Simulation summary

Na2OsVO6 in C2/m by HSE06 -> D_calc 6.08 g/cm³, formation energy ΔEcp relative to the most competing phases 108 meV per atom
RhZn3As3 in P21 by r²SCAN+rVV10 -> D_calc 6.66 g/cm³, formation energy ΔEcp relative to the most competing phases 112 meV per atom, atomization energy per atom 3.10 eV per atom, electronic DOS g(EF) 0.13 per eV per atom
B2 RuGa in Pm-3m by r²SCAN -> D_calc 10.52 g/cm³, formation energy ΔEcp relative to the most competing phases 7 meV per atom, atomization energy per atom 4.88 eV per atom, electronic DOS g(EF) 0.88 per eV per atom
triclinic HgNiSe2 in P-1, no spin by r²SCAN+rVV10 -> D_calc 8.61 g/cm³, atomization energy per atom 3.01 eV per atom, electronic DOS g(EF) 0.315 per eV per atom
monoclinic Ti11Ni9Pt4 in C2/c by r²SCAN -> D_calc 9.17 g/cm³, formation energy ΔEcp relative to the most competing phases 7 meV per atom, atomization energy per atom 5.47 eV per atom, electronic DOS g(EF) 0.65 per eV per atom
hexagonal diiron phosphide by r²SCAN -> D_calc 7.21 g/cm³, formation energy ΔEcp relative to the most competing phases 19 meV per atom, atomization energy per atom 4.54 eV per atom, electronic DOS g(EF) 0.45 per eV per atom; vs lab value: density 6.8 g/cm³ (hexagonal, 298 K)
monoclinic Ru2InSb5 in C2/m by r²SCAN+rVV10 -> D_calc 7.54 g/cm³, formation energy ΔEcp relative to the most competing phases 253 meV per atom, atomization energy per atom 3.77 eV per atom, electronic DOS g(EF) 0.78 per eV per atom
monoclinic Be9BO9N in Cm by r²SCAN -> D_calc 3.07 g/cm³, formation energy ΔEcp relative to the most competing phases 59 meV per atom, atomization energy per atom 6.30 eV per atom